Computed values

clean TiN(100), reaction Mo(MeCp)(CO)2(NO) → O* + C8H7MoNO2* (Mo(MeCp)(CO)2(NO) = dicarbonyl(methylcyclopentadienyl)(nitrosyl)molybdenum) at a full inhibitor layer of bis(dimethylamino)dimethylsilane (bound by SiMe2(NMe2)2 → SiC4H12N* + C2H6N*; 1.1 per nm²), 1.78 nm² supercell, gas pressure 10 Pa by transition-state theory on rev-vdW-DF2//r²SCAN+rVV10 (remark: not checked against measurements; from a constrained structure, not a true saddle; its electronic state is in doubt; the rate leaves out the wait in a deeper state, so may be far too fast; the top may be a constrained point on the way into the layer; with estimated vibrations) => Arrhenius activation energy of the reaction from the adsorbed state (250 °C) 0.99 eV, log10 of the rate constant of the reaction from the adsorbed state in s⁻¹ (250 °C) 3.9, log10 of the reverse rate constant in s⁻¹ (250 °C) -7.8, log10 of the reaction probability per collision (250 °C) -7.3
bare W(110) slab, reaction Mo(PhEt)2 → C16H19Mo* + H* (by C-H scission; Mo(PhEt)2 = bis(ethylbenzene)molybdenum) at a full inhibitor layer of butylphosphonic acid (bound by BuPO3H2 → PC4H10O3* + ½ H2; 5.4 per nm²), less one molecule per cell,, 1.48 nm² supercell, gas pressure 10 Pa by transition-state theory on rev-vdW-DF2//r²SCAN+rVV10 (remark: not checked against measurements; an unconfirmed saddle; the reference layer relaxed to a lower form; with estimated vibrations) => Arrhenius activation energy of the reaction from the adsorbed state (250 °C) 2.26 eV, log10 of the rate constant of the reaction from the adsorbed state in s⁻¹ (250 °C) -10.1, log10 of the reverse rate constant in s⁻¹ (250 °C) 9.2, log10 of the reaction probability per collision (250 °C) -24.7
SiOCH model surface of methylated a-SiO2 (2.8 Si-CH3/nm², 1.4 OH/nm²), reaction O-H* + TaCl5 → O-TaCl4* + HCl, 1.45 nm² supercell, gas pressure 10 Pa by transition-state theory on ωB97M-V//r²SCAN+rVV10 (remark: r2SCAN+rVV10 missed its lab check on sticking probabilities; one patch of a glass that a learned potential made; the slab may have a lower form) => Arrhenius activation energy of the reaction from the adsorbed state (250 °C) 0.62 eV, log10 of the rate constant of the reaction from the adsorbed state in s⁻¹ (250 °C) 6.8, log10 of the reverse rate constant in s⁻¹ (250 °C) 8.2, log10 of the reaction probability per collision (250 °C) -1.7
bare Cu(111) slab, reaction [C4H9S]* + Si2Cl6 → Cl* + [C4H9S]Si(SiCl3)Cl2 at a full inhibitor layer of butanethiol (bound by BuSH → C4H9S* + ½ H2; 6.1 per nm²), less one molecule per cell,, 1.48 nm² supercell, gas pressure 10 Pa by transition-state theory on r²SCAN+rVV10 (remark: not checked against measurements; with estimated vibrations) => Arrhenius activation energy of the reaction from the adsorbed state (400 °C) 2.08 eV, log10 of the prefactor of the reaction from the adsorbed state in s⁻¹ (400 °C) 13.0, log10 of the rate constant of the reaction from the adsorbed state in s⁻¹ (400 °C) -2.5, log10 of the reverse rate constant in s⁻¹ (400 °C) 1.6, log10 of the reaction probability per collision (400 °C) -16.2